Au3AsS3 (R3c) / PBEsol / mean atomic volume 20.6 A^3/atom
potassium aluminium molybdate (KAlMo2O8) (P-3m1) / MACE-MPA-0 (machine-learned potential) / mean atomic volume 17.2 A^3/atom
HfGeSi2O8 (I-4m2) / PBE / mean atomic volume 10.4 A^3/atom
L12 NbRu3 / MACE-MPA-0 (machine-learned potential) / mean atomic volume 15.1 A^3/atom
1T-hafnium(IV) sulfide (P-3m1) / PET-OMat-S+D3(BJ) (machine-learned potential) / mean atomic volume 21.5 A^3/atom
Si3GeO8 (P3) / rigid-ion Morse (force field) / mean atomic volume 17.6 A^3/atom
Ba2ZrHfO6 (P4/mmm) / PBEsol / mean atomic volume 14.4 A^3/atom
chromium(III) tantalate (CrTaO4) (Cmmm) / PBE / mean atomic volume 11.1 A^3/atom
CdHg2Te3 (P3m1) / PET-OMAD-S (machine-learned potential) / mean atomic volume 34.5 A^3/atom
Mo2AsP (Pmc21) / PBE / mean atomic volume 15.5 A^3/atom
HfZrSi2O8 (I-4m2) / r2SCAN / mean atomic volume 10.9 A^3/atom
LaYAl2O6 (P4/mmm) / r2SCAN / mean atomic volume 10.4 A^3/atom